DFT results

| Formula | Case | Functional | Remark | κ_lat at 300 K with boundary scattering (L = 20 nm) [W/mK] | κ_lat at 300 K with boundary scattering (L = 100 nm) [W/mK] | κ_lat at 300 K with boundary scattering (L = 1000 nm) [W/mK] |
|---|---|---|---|---|---|---|
| 4H-SiC | S at the C position (SC), 4H polytype, C(h) site, q = +2, no phonon-carrier scattering, defect concentration 1×10²⁰ cm⁻³, directionally averaged | PBEsol (partly with r2SCAN force constants) + T-matrix and Boltzmann transport | the same calculation in r2SCAN missed its lab check on dopants that give free carriers; the defect's scattering is probably a little low | 25.5 | 58.8 | 130 |